trigonal MnPdP [P31m], neutral Vac_{P} (9-fold site), 27-atom host supercell, chemical potentials taken from the elemental phases by r2SCAN meta-GGA → formation energy E_f 2.16 eV
orthorhombic Ca2Ru2O7 [Imma], neutral Vac_{Ru} (site 1 of 2), 44-atom host supercell, chemical potentials taken from the elemental phases by r2SCAN meta-GGA (remark: doubtful) → formation energy E_f 8.69 eV
SrMgRh4 [F-43m], neutral Rh vacancy, 24-atom cell, from the pure elements by HSE06 hybrid DFT (remark: doubtful: it includes the strain energy of another functional's geometry) → formation energy E_f 0.99 eV
K3ZrTa2O9 [P-3m1], neutral O interstitial, 45-atom cell, from the pure elements by optB88-vdW (remark: doubtful: it includes the strain energy of another functional's geometry) → formation energy E_f 1.26 eV
tetragonal Ti2NbMn3 [P4/mmm], neutral Mn_{Ti}, 24-atom host supercell, chemical potentials taken from the elemental phases by r2SCAN meta-GGA (remark: doubtful) → formation energy E_f 1.13 eV
orthorhombic La3Fe2Cu2Si4 [Immm], neutral B_{i}, 33-atom host supercell, chemical potentials taken from the elemental phases by DFT (PBEsol) → formation energy E_f 1.43 eV
orthorhombic MgRh2Si [Cmcm], neutral Vac_{Si}, 24-atom host supercell, chemical potentials taken from the elemental phases by r2SCAN+SOC → formation energy E_f 3.40 eV
portlandite (CaH2O2), neutral Vac_{Ca}, 45-atom host supercell, chemical potentials taken from the elemental phases by DFT (PBEsol) → formation energy E_f 10.21 eV
monoclinic MgZrGe2O7 [C2], neutral H_{i}, 33-atom host supercell, chemical potentials taken from the elemental phases by HSE06 hybrid DFT → formation energy E_f 2.61 eV
tetragonal MgPt2 [I4_1/amd], neutral Pt_{Mg}, Mg-rich environment, 24 atoms per supercell by DFT (PBEsol) → formation energy E_f 2.40 eV
triclinic Bi2Te2S [P-1], neutral Te_{Bi} (6-fold site), 30-atom host supercell, chemical potentials taken from the elemental phases by BEEF-vdW (remark: doubtful: it includes the strain energy of another functional's geometry) → formation energy E_f 0.71 eV
rhombohedral Ge6C [R3m], neutral Vac_{Ge} (site 2 of 12), C-rich environment, 42 atoms per supercell by r2SCAN+rVV10 (remark: doubtful: it includes the strain energy of another functional's geometry) → formation energy E_f 2.52 eV
orthorhombic La3Zn2Sn2 [Immm], neutral Vac_{La} (7-fold site), 35-atom host supercell, chemical potentials taken from the elemental phases by N12 (remark: doubtful: it includes the strain energy of another functional's geometry) → formation energy E_f 3.33 eV
tetragonal Ca2PdNi3As4 [P-4m2], neutral Vac_{Ca}, 30-atom host supercell, chemical potentials taken from the elemental phases by DFT (PBEsol) → formation energy E_f 3.67 eV
Pd2NiZn [P4/mmm], neutral Zn-on-Pd antisite, 32-atom cell, from the pure elements by DFT (PBEsol) → formation energy E_f 0.17 eV
rhombohedral Ni6AgS8 [R-3], neutral Vac_{S} (next to 4 Ni), 30-atom host supercell, chemical potentials taken from the elemental phases by HSE06 hybrid DFT (remark: doubtful: it includes the strain energy of another functional's geometry) → formation energy E_f 0.53 eV
monoclinic AgCu4F8 [C2/m], neutral Vac_{F} (site 1 of 3), 26-atom host supercell, chemical potentials taken from the elemental phases by SevenNet-0 (machine-learned potential) → formation energy E_f 2.67 eV
orthorhombic In2Al2NAs3 [Amm2], neutral Vac_{In} (next to 2 As and 2 N), 32-atom host supercell, chemical potentials taken from the elemental phases by DFT-LDA (remark: doubtful: it includes the strain energy of another functional's geometry) → formation energy E_f 2.05 eV
monoclinic Na2YScSe4 [P2/m], neutral Vac_{Y}, 32-atom host supercell, chemical potentials taken from the elemental phases by SCAN+rVV10 (remark: doubtful: it includes the strain energy of another functional's geometry) → formation energy E_f 8.96 eV
cubic Sr3AlO [Pm-3m], neutral Vac_{Al}, 40-atom host supercell, chemical potentials taken from the elemental phases by MACE-MPA-0 (machine-learned potential) → formation energy E_f 0.98 eV
cubic ZrFeRhGa [F-43m], neutral Zr_{Ga}, 32-atom host supercell, chemical potentials taken from the elemental phases by SevenNet-l3i5 (machine-learned potential) → formation energy E_f 0.75 eV
triclinic AsSeS [P1], neutral Vac_{As} (site 2 of 2), 36-atom host supercell, chemical potentials taken from the elemental phases by r2SCAN+D4 (remark: doubtful) → formation energy E_f 1.16 eV
rhombohedral Ti2InN [R3m], neutral B_{i}, 28-atom host supercell, chemical potentials taken from the elemental phases by DFT (PBEsol) → formation energy E_f 2.02 eV
Li2In2SiS6 [Cc], neutral S vacancy (site 6 of 6), 44-atom cell, from the pure elements by SevenNet-0 (machine-learned potential) → formation energy E_f 2.03 eV